- Pd<sub>2</sub>BaCTe (P4mm, no. 99), -3% equibiaxial strain in (001): PBE+SOC density of states within about 0.2 eV of the Fermi level 0.452 states/eV per atom
- NbBiSe<sub>4</sub> (P2/m, no. 10), +4.5% biaxial strain parallel to (100), zero out-of-plane strain: PBE+D3(BJ) density of states within about 0.2 eV of the Fermi level 0.216 states/eV per atom, energy relative to the unstrained cell 35.71 meV/atom, mean in-plane stress, positive in tension 4.777 GPa
- NbZrHfN<sub>3</sub> (P3m1, no. 156): GGA-PBEsol density of states within about 0.2 eV of the Fermi level 0.364 states/eV per atom
- body-centered cubic Sr, -0.8% equibiaxial strain in (001): PBEsol+SOC density of states within about 0.2 eV of the Fermi level 1.135 states/eV per atom
- TiMo<sub>3</sub>N<sub>4</sub> (R-3m, no. 166): GGA-PBEsol density of states within about 0.2 eV of the Fermi level 0.550 states/eV per atom
- CsCl-type LaZn (Pm-3m): RPBE density of states within about 0.2 eV of the Fermi level 1.121 states/eV per atom, mean Fermi velocity 3.732 10⁵ m/s, Drude plasma energy (mean over directions) 4.404 eV, resistivity times mean free path, ρλ (mean over directions) 12.47 10⁻¹⁶ Ω m²
- AlHf<sub>5</sub>SiC<sub>3</sub> (R3m, no. 160), -1% equibiaxial strain in (0001): GGA-PBEsol density of states within about 0.2 eV of the Fermi level 0.313 states/eV per atom, energy relative to the unstrained cell 3.819 meV/atom, mean in-plane stress, positive in tension -3.748 GPa
- NbZrF<sub>6</sub> (Fm-3m, no. 225), +0.5% equibiaxial strain in (111): PW91 density of states within about 0.2 eV of the Fermi level 1.064 states/eV per atom, energy relative to the unstrained cell 0.052 meV/atom, mean in-plane stress, positive in tension 0.106 GPa
- In<sub>3</sub>Cu (I4/mmm, no. 139), cell parameters taken from AgIn<sub>3</sub>: optB88-vdW density of states within about 0.2 eV of the Fermi level 0.446 states/eV per atom, mean Fermi velocity 12.32 10⁵ m/s
- GaIn<sub>3</sub>Te<sub>3</sub>Se (Immm, no. 71), +1.6% [100] uniaxial strain: r²SCAN density of states within about 0.2 eV of the Fermi level 0.400 states/eV per atom, uniaxial stress, positive in tension 1.186 GPa
- Nb<sub>3</sub>TaC<sub>2</sub>N<sub>2</sub> (Pmm2, no. 25), +1% equibiaxial strain in (001): r²SCAN density of states within about 0.2 eV of the Fermi level 0.539 states/eV per atom, energy relative to the unstrained cell 4.819 meV/atom, mean in-plane stress, positive in tension 6.942 GPa
- Fe<sub>2</sub>CaP<sub>2</sub> (I4/mmm, no. 139): GGA-PBE density of states within about 0.2 eV of the Fermi level 0.426 states/eV per atom